Calculated properties

| crystal | space group | system | theory | remark | result |
|---|---|---|---|---|---|
| Bi3ScSe6 | P21/m | electrons | HSE06 + SOC | - | maximum power factor per unit relaxation time (PF/τ) at 300 K 6.7 ×10¹⁰ W/(m K² s); maximum power factor per unit relaxation time (PF/τ) at 600 K 11 ×10¹⁰ W/(m K² s); maximum power factor per unit relaxation time (PF/τ) at 900 K 13 ×10¹⁰ W/(m K² s) |
| Ba2CaWN4 | Fddd | electrons | HSE06 + SOC | - | maximum power factor per unit relaxation time (PF/τ) at 300 K 12 ×10¹⁰ W/(m K² s); maximum power factor per unit relaxation time (PF/τ) at 600 K 27 ×10¹⁰ W/(m K² s); maximum power factor per unit relaxation time (PF/τ) at 900 K 33 ×10¹⁰ W/(m K² s) |
| Zn₂GeS₄ | I4̄2m, No. 121 | hole-type charge carriers | HSE06 + SOC | - | maximum power factor per unit relaxation time (PF/τ) at 300 K 27 ×10¹⁰ W/(m K² s); maximum power factor per unit relaxation time (PF/τ) at 600 K 57 ×10¹⁰ W/(m K² s); maximum power factor per unit relaxation time (PF/τ) at 900 K 68 ×10¹⁰ W/(m K² s) |
| Be2SeS | P-4m2 | holes | r²SCAN + SOC | - | maximum power factor divided by relaxation time at 300 K with a Seebeck coefficient magnitude of at least 100 μV/K 8.9 ×10¹⁰ W/(m K² s); maximum power factor divided by relaxation time at 600 K with a Seebeck coefficient magnitude of at least 100 μV/K 34 ×10¹⁰ W/(m K² s) |
| BaSr2MgSi2O8 | P-3m1 | holes | HSE06 + SOC | - | maximum power factor per unit relaxation time (PF/τ) at 300 K 19 ×10¹⁰ W/(m K² s); maximum power factor per unit relaxation time (PF/τ) at 600 K 31 ×10¹⁰ W/(m K² s); maximum power factor per unit relaxation time (PF/τ) at 900 K 36 ×10¹⁰ W/(m K² s) |
| anticotunnite Li₂O | - | hole-type charge carriers | r²SCAN + SOC | - | maximum power factor per unit relaxation time (PF/τ) at 300 K 21 ×10¹⁰ W/(m K² s); maximum power factor per unit relaxation time (PF/τ) at 600 K 48 ×10¹⁰ W/(m K² s); maximum power factor per unit relaxation time (PF/τ) at 900 K 66 ×10¹⁰ W/(m K² s) |
| WMoS4 | Amm2 | holes | r²SCAN + SOC | The undoped crystal's own electrons and holes change the coefficient by 10 μV/K or more up to 10¹⁸ per cm³ at 900 K, and the second set's often at heavier doping and lower temperature too. Those values hang on the gap, and on giving electrons and holes the same relaxation time. r2SCAN usually makes a gap too narrow. HSE06 gives these bands a gap of 1.49 eV | maximum power factor per unit relaxation time (PF/τ) at 300 K 3.7 ×10¹⁰ W/(m K² s); maximum power factor per unit relaxation time (PF/τ) at 600 K 10 ×10¹⁰ W/(m K² s); maximum power factor per unit relaxation time (PF/τ) at 900 K 23 ×10¹⁰ W/(m K² s) |
| PdDySb | P6₃mc, No. 186 | hole-type charge carriers | hybrid DFT (HSE06) | - | maximum power factor per unit relaxation time (PF/τ) at 300 K 1.1 ×10¹⁰ W/(m K² s); maximum power factor per unit relaxation time (PF/τ) at 600 K 3.4 ×10¹⁰ W/(m K² s); maximum power factor per unit relaxation time (PF/τ) at 900 K 6.0 ×10¹⁰ W/(m K² s) |
| ordered AgIn₀.₅Ga₀.₅S₂ | I4̄, No. 82 | hole-type charge carriers | HSE06 + SOC | - | maximum power factor divided by relaxation time at 300 K with a Seebeck coefficient magnitude of at least 100 μV/K 13 ×10¹⁰ W/(m K² s) |
| ordered GaSb₀.₅P₀.₅ | P4̄m2, No. 115 | mobile electrons | r²SCAN + SOC | The undoped crystal's own electrons and holes change the coefficient by 10 μV/K or more up to 10¹⁸ per cm³ at 600 K and up to 10¹⁹ at 900 K, and the second set's often at heavier doping and lower temperature too. Those values hang on the gap, and on giving electrons and holes the same relaxation time. r2SCAN usually makes a gap too narrow. HSE06 gives these bands a gap of 0.68 eV | maximum power factor per unit relaxation time (PF/τ) at 300 K 6.3 ×10¹⁰ W/(m K² s); maximum power factor per unit relaxation time (PF/τ) at 600 K 28 ×10¹⁰ W/(m K² s); maximum power factor per unit relaxation time (PF/τ) at 900 K 63 ×10¹⁰ W/(m K² s) |
| RhSc₃C₄ | C2/m, No. 12 | mobile electrons | r²SCAN + SOC | The undoped crystal's own electrons and holes change the coefficient by 10 μV/K or more up to 10²¹ per cm³ at 300 K, up to 10²¹ at 600 K and up to 10²¹ at 900 K, and the second set's often at heavier doping and lower temperature too. Those values, of which some even have their sign reversed, hang on the overlap, and on giving electrons and holes the same relaxation time. r2SCAN can close a real gap | maximum power factor per unit relaxation time (PF/τ) at 300 K 1.3 ×10¹⁰ W/(m K² s); maximum power factor per unit relaxation time (PF/τ) at 600 K 0.69 ×10¹⁰ W/(m K² s); maximum power factor per unit relaxation time (PF/τ) at 900 K 0.0024 ×10¹⁰ W/(m K² s) |
| tetragonal SrZrO3 | I4/mcm | electrons | r²SCAN + SOC | - | maximum power factor per unit relaxation time (PF/τ) at 300 K 12 ×10¹⁰ W/(m K² s); maximum power factor per unit relaxation time (PF/τ) at 600 K 39 ×10¹⁰ W/(m K² s); maximum power factor per unit relaxation time (PF/τ) at 900 K 71 ×10¹⁰ W/(m K² s) |
| BaCaGa4O8 | Imm2 | holes | r²SCAN + SOC | - | maximum power factor per unit relaxation time (PF/τ) at 300 K 9.3 ×10¹⁰ W/(m K² s); maximum power factor per unit relaxation time (PF/τ) at 600 K 15 ×10¹⁰ W/(m K² s); maximum power factor per unit relaxation time (PF/τ) at 900 K 16 ×10¹⁰ W/(m K² s) |
| Sr4MgSi2N6 | Fddd | holes | HSE06 + SOC | - | maximum power factor per unit relaxation time (PF/τ) at 300 K 17 ×10¹⁰ W/(m K² s); maximum power factor per unit relaxation time (PF/τ) at 600 K 27 ×10¹⁰ W/(m K² s); maximum power factor per unit relaxation time (PF/τ) at 900 K 36 ×10¹⁰ W/(m K² s) |
| GaRbCl₄ | Pnma, No. 62 | hole-type charge carriers | r²SCAN + SOC | The holes are so heavy that they may hop rather than move in bands, which the calculation assumes | maximum power factor per unit relaxation time (PF/τ) at 300 K 8.5 ×10¹⁰ W/(m K² s); maximum power factor per unit relaxation time (PF/τ) at 600 K 10 ×10¹⁰ W/(m K² s); maximum power factor per unit relaxation time (PF/τ) at 900 K 10 ×10¹⁰ W/(m K² s) |
| Al₂CaTe₄ | P4/nbm, No. 125 | mobile electrons | HSE06 + SOC | - | maximum power factor per unit relaxation time (PF/τ) at 300 K 3.8 ×10¹⁰ W/(m K² s); maximum power factor per unit relaxation time (PF/τ) at 600 K 12 ×10¹⁰ W/(m K² s); maximum power factor per unit relaxation time (PF/τ) at 900 K 22 ×10¹⁰ W/(m K² s) |
| rock-salt RbH | - | mobile electrons | r²SCAN + SOC | - | maximum power factor per unit relaxation time (PF/τ) at 300 K 12 ×10¹⁰ W/(m K² s); maximum power factor per unit relaxation time (PF/τ) at 600 K 34 ×10¹⁰ W/(m K² s); maximum power factor per unit relaxation time (PF/τ) at 900 K 61 ×10¹⁰ W/(m K² s) |
| ordered Ba₀.₅Ca₀.₅As | P6̄2m, No. 189 | hole-type charge carriers | HSE06 + SOC | - | maximum power factor divided by relaxation time at 300 K with a Seebeck coefficient magnitude of at least 100 μV/K 3.2 ×10¹⁰ W/(m K² s); maximum power factor divided by relaxation time at 600 K with a Seebeck coefficient magnitude of at least 100 μV/K 12 ×10¹⁰ W/(m K² s) |
| defect chalcopyrite Ga₂HgS₄ | I4̄, No. 82 | mobile electrons | r²SCAN + SOC | - | maximum power factor divided by relaxation time at 900 K with a Seebeck coefficient magnitude of at least 100 μV/K 9.7 ×10¹⁰ W/(m K² s) |
| CaZr(BO3)2 | R-3 | electrons | r²SCAN + SOC | - | maximum power factor per unit relaxation time (PF/τ) at 300 K 16 ×10¹⁰ W/(m K² s); maximum power factor per unit relaxation time (PF/τ) at 600 K 25 ×10¹⁰ W/(m K² s); maximum power factor per unit relaxation time (PF/τ) at 900 K 25 ×10¹⁰ W/(m K² s) |
| GaCuTeSe | I2₁2₁2₁, No. 24 | hole-type charge carriers | HSE06 + SOC | - | maximum power factor divided by relaxation time at 300 K with a Seebeck coefficient magnitude of at least 100 μV/K 5.3 ×10¹⁰ W/(m K² s); maximum power factor divided by relaxation time at 600 K with a Seebeck coefficient magnitude of at least 100 μV/K 21 ×10¹⁰ W/(m K² s) |
| UB₂O₆ | C2/c, No. 15 | hole-type charge carriers | HSE06 + SOC | - | maximum power factor per unit relaxation time (PF/τ) at 300 K 8.6 ×10¹⁰ W/(m K² s); maximum power factor per unit relaxation time (PF/τ) at 600 K 15 ×10¹⁰ W/(m K² s); maximum power factor per unit relaxation time (PF/τ) at 900 K 18 ×10¹⁰ W/(m K² s) |
| PdMgF₆ | P3̄1c, No. 163 | mobile electrons | r²SCAN + SOC | - | maximum power factor per unit relaxation time (PF/τ) at 300 K 23 ×10¹⁰ W/(m K² s); maximum power factor per unit relaxation time (PF/τ) at 600 K 29 ×10¹⁰ W/(m K² s); maximum power factor per unit relaxation time (PF/τ) at 900 K 27 ×10¹⁰ W/(m K² s) |
| Bi₂YO₄F | P4/mmm, No. 123 | mobile electrons | HSE06 + SOC | - | maximum power factor per unit relaxation time (PF/τ) at 300 K 2.3 ×10¹⁰ W/(m K² s); maximum power factor per unit relaxation time (PF/τ) at 600 K 6.4 ×10¹⁰ W/(m K² s); maximum power factor per unit relaxation time (PF/τ) at 900 K 12 ×10¹⁰ W/(m K² s) |